Calculated properties

orthorhombic CaSc₂O₄ [Pnma, No. 62], holes / r²SCAN with spin–orbit coupling / peak relaxation-time-normalized power factor at 300 K 9.6 ×10¹⁰ W/(m K² s) / peak relaxation-time-normalized power factor at 600 K 23 ×10¹⁰ W/(m K² s) / peak relaxation-time-normalized power factor at 900 K 32 ×10¹⁰ W/(m K² s)
MgBeS2 [I-42d], holes / r²SCAN with spin–orbit coupling / peak relaxation-time-normalized power factor at 300 K 19 ×10¹⁰ W/(m K² s) / peak relaxation-time-normalized power factor at 600 K 51 ×10¹⁰ W/(m K² s) / peak relaxation-time-normalized power factor at 900 K 71 ×10¹⁰ W/(m K² s)
monoclinic Bi₂O₃ [P2₁/c, No. 14], holes / r²SCAN with spin–orbit coupling / peak relaxation-time-normalized power factor at 300 K 7.6 ×10¹⁰ W/(m K² s) / peak relaxation-time-normalized power factor at 600 K 12 ×10¹⁰ W/(m K² s) / peak relaxation-time-normalized power factor at 900 K 12 ×10¹⁰ W/(m K² s)
monoclinic CuMgInTe₃ [Cm, No. 8], electron carriers / HSE06 with spin–orbit coupling / largest ratio of power factor to scattering time at 300 K with a thermopower of at least 100 μV/K in magnitude 3.2 ×10¹⁰ W/(m K² s)